DFT results

Q: What does harmonic transition-state theory on optB88-vdW//rev-vdW-DF2 give for the reaction Ru(tmm)(CO)3* → Ru(CH2C(CH)CH2)(CO)3* + H* on Ru(0001) precovered with 7.5 H per nm² (1.59 nm² cell, tmm: trimethylenemethane) (remark: the same calculation in rev-vdW-DF2 missed its lab check on clean surfaces' barriers; may be too fast, as any rise to the separated fragments isn't counted)?
A: The log10 γ (reaction probability per gas-phase collision with the surface, no blocking by the layer, 300 °C) is 0.0.

Task: estimate the r²SCAN-D4//ωB97X-D3(BJ) result for the gas-phase dissociation Ni(CO)3(PMe3) → Ni(CO)2(PMe3) + CO (remark: not checked against measurements).
Answer: bond dissociation energy D_0 1.59 eV

Q: What does ωB97M-V//ωB97X-D3(BJ) give for gaseous TaOI (name: iodooxotantalum) (remark: a ground state's spin is unsure)?
A: The weight of Ta-centered 5d orbitals in the vertical-ionization hole orbital is 83 %, the weight of I-centered 5p orbitals in the vertical-ionization hole orbital is 10 %, the fraction of the vertically ionized orbital outside the occupied free-atom shells is 6 % and the r.m.s. radius of the orbital that loses an electron on vertical ionisation is 1.5 angstrom.

Q: What does r²SCAN+rVV10 give for Co at the CSL interface of Cu(111) with two graphene layers (substituting on the most compressed Cu site, one solute atom per 0.66 nm², matched at 12:13 surface cells, rotated by 16.1°, graphene strained by -1.5% and -1.5%) (remark: not checked against measurements; an idealized interface, with no sites tried inside the graphene)?
A: The energy of the segregated solute minus that of the solute on a substitutional site in bulk Cu is 0.01 eV.

Q: What does PBE0-D3(BJ)//ωB97X-D3(BJ) give for the gas-phase dissociative electron attachment e⁻ + Ru(EtCp)Et(CO)2 → Ru(EtCp)Et(CO)⁻ (rearranged) + CO (remark: not checked against measurements)?
A: The thermochemical onset at 0 K is 0.98 eV.

Task: estimate the CCSD(T)//ωB97X-D3(BJ) result for gaseous OsO4 (name: osmium tetroxide) (remark: not checked against measurements).
Answer: electron affinity E(optimized neutral) − E(optimized anion) 2.13 eV

Q: What does RPBE give for the Ir/Ti/Ir trilayer of fcc Ir(111) and hcp Ti(0001), the Ti being 4 atomic planes thick (layers given from bottom to top, coincidence supercell of 16:13:16 surface cells, strain ≤ 1.8%, close-packed directions rotated by 14° then 14° from one crystal to the next, leads in twin orientation) (remark: the same calculation in r2SCAN missed its lab check; an idealized interface)?
A: The Wad (Ti/upper Ir) is 4.84 J m-2.

Q: What does LAK ΔSCF on r²SCAN geometries give for an O atom (neighbours Zn at 1.93 Å (which has 4 O), Zn at 1.98 Å (3 O), In at 2.18 Å (5 O), In at 2.44 Å (5 O); 2.83 Å from the defect) at an O vacancy holding two H (charge 0; as two H on metals; the missing O was bonded to 2 In and 1 Zn; nearest metals Zn at 1.9 Å, In at 2.0 Å, In at 2.1 Å, In at 3.1 Å and In at 3.4 Å) in amorphous In-Zn mixed oxide with a molar In-to-Zn ratio of 1:1 (remark: not checked against measurements; a learned potential made the glass; includes a lasting rearrangement of the glass)?
A: The O 1s core-level binding energy shift relative to the O average in the defect-free film is 0.08 eV.

Task: estimate the PBE0-D3(BJ)//ωB97X-D3(BJ) result for dissociative electron attachment to gas-phase SiOF(OH) yielding SiF(OH)⁻ + O (remark: not checked against measurements).
Answer: thermochemical onset at 0 K 5.28 eV

Q: What does DD-PBE0 on HSE06 geometries give for a nearest-neighbor Al_Si–N_Si pair in c-Si (charge -1, spin 1/2, about Cs symmetry, nucleus: Al with 1 N at 1.95 Å and 3 Si at 2.45 to 2.50 Å, part of the defect, 3.67 Å from the atom with the most spin)?
A: The aluminum-27 nuclear quadrupole coupling eQV_zz/h is -3.05 MHz and the spin-up minus spin-down electron count in the atom's Voronoi cell is 0.013 electrons.

Q: What does r²SCAN+rVV10 give for a neutral C atom on Ge's site in hydrogen-covered germanium (110) surface (1.36 nm² surface cell) (remark: this method missed its lab check)?
A: The total-energy difference E_surface layer − E_6th layer is -1.57 eV, the ΔE_seg from layer 6 to layer 2, negative when the atom prefers layer 2 is -0.42 eV, the segregation energy from the sixth atomic layer to the third atomic layer, negative if favourable is -0.09 eV and the E_seg, 6th → 4th layer (negative if favorable) is -0.04 eV.

Q: What does LAK give for CsCl-type TiBe (r²SCAN geometry)?
A: The Sharvin conductance per unit area through the (001) plane is 0.254 ×10¹⁵ S/m², the Sharvin conductance per unit area through the (110) plane is 0.255 ×10¹⁵ S/m² and the Sharvin conductance per unit area through the (111) plane is 0.256 ×10¹⁵ S/m².